{"formula": "freestanding ZnO thin film with (0001) orientation and 6 cation layers derived from the wurtzite structure (P63mc)", "case": "2×2 slab, Cl⁻ on the positive side and H⁺ on the negative side, each at a coverage of 1 per 36 Å²", "xc": "LDA on r²SCAN+rVV10 geometries", "remark": "not checked against measurements; unsure, as the film's gap is nearly or fully closed in r2SCAN+rVV10; sensitive to the arrangement of H", "vacuum level (VL) offset of the +P face with respect to the −P face [eV]": -1.59}